Simulation summary

Q: What does r2SCAN ΔSCF on r2SCAN+rVV10 geometries give for a Cl atom (bonded to 3 Ta of the surface) of the adsorbed product of the step SiH2Cl2 → SiH2Cl* + Cl* on Ta(110) (clean surface) (at a coverage of 0.81/nm²) (remark: its lab check passed, but had no case like this; the product may have lower forms)?
A: The Cl 2p3/2 core-level binding energy relative to EF (calibrated against one experimental peak) is 199.73 eV.

Task: estimate the r2SCAN with semicore states result for an O atom (bonded to 3 In and 1 Ga at 1.86 to 2.43 Å) in amorphous In-Ga mixed oxide with a molar In-to-Ga ratio of 1:1 (defect-free, melt-quenched sample 7) (remark: such values missed their lab check; a learned potential made the glass; the sign means little, as η is near 1).
Answer: ¹⁷O C_Q -2.62 MHz

Q: What does r2SCAN with half a core hole give for the O atom (of those within 4 Å) whose 1s level changes most at an O vacancy (charge 0) in amorphous In-Ga mixed oxide with a molar In-to-Ga ratio of 3:1 (remark: such values missed their lab check; a learned potential made the glass; some sites may ionize in a larger cell; some sites aren't minima in HSE06; some sites include a lasting rearrangement of the glass)?
A: The average defect-induced shift in the oxygen K-edge absorption onset over the 10 sites with 2 In and 1 Ga bonded neighbours, each referenced to the same atom without the defect is -0.37 eV, the average defect-induced shift in the oxygen K-edge absorption onset over the 3 sites with 2 In and 2 Ga bonded neighbours, each referenced to the same atom without the defect is -0.71 eV, the average defect-induced shift in the oxygen K-edge absorption onset over the 3 sites with 3 In and 1 Ga bonded neighbours, each referenced to the same atom without the defect is -0.23 eV, the O K-edge NEXAFS onset shift from the defect-free reference at the same atom, averaged over 5 sites with 4 In nearest neighbors is -0.52 eV and the average defect-induced shift in the oxygen K-edge absorption onset over the 3 sites with 1 In and 2 Ga bonded neighbours, each referenced to the same atom without the defect is -0.21 eV.

Q: What does ωB97M-V/SMD//B3LYP-D4 with 12 explicit outer waters give for [WF(OH)₄(H₂O)]− in water (octahedral, S = 1)?
A: The total IAO charge of the explicit outer hydration shell is -0.27 e.